Computed values

According to HSEsol, Co4P4Te3Se (Pc) has an electron effective mass m* of 1.04 m_e.